Simulation summary

compound; system; theory; remark; result
thermal ALD of TiSi on Si-terminated TiSi(210) (axes b < c < a) from Ti(N(CH3)2)4, then SiCl4, then H2; doses: 10 Pa for 2 s then 100 Pa for 10 s then 100 Pa for 10 s, with 5 s purges; a mean-field microkinetic model on optB88-vdW//rev-vdW-DF2 (worse than guessing on published processes); "this model missed its lab check; growth from the precursor alone may be false; the model has no sink for the precursor's carbon, so any that stays limits growth; saturation is unsure, as dense layers rebuild the surface; self-limited growth; the amount may depend on the film's assumed reach; the precursor alone deposits more if its residues can form a compound; growth that counts as self-limited may still rise with the dose"; "net growth per cycle (GPC) of Si at 400 °C 3.5 atoms/nm²; net growth per cycle (GPC) of Ti at 400 °C 4.3 atoms/nm²"
thermal ALD of Ti5Si3 on Si/Ti-terminated Ti5Si3(0001) from Ti(C6H6)2, then SiH2Cl2; doses: 10 Pa for 2 s then 100 Pa for 10 s, with 5 s purges; a mean-field microkinetic model on optB88-vdW//rev-vdW-DF2 (worse than guessing on published processes); "this model missed its lab check; growth from the precursor alone may be false; the model has no sink for the precursor's carbon, so any that stays limits growth; some by-products' volatility is assumed; etching; that may be false, as this functional puts deposition too far uphill"; "net growth per cycle (GPC) of Si at 200 °C -0.15 atoms/nm²; net growth per cycle (GPC) of Ti at 200 °C -0.24 atoms/nm²"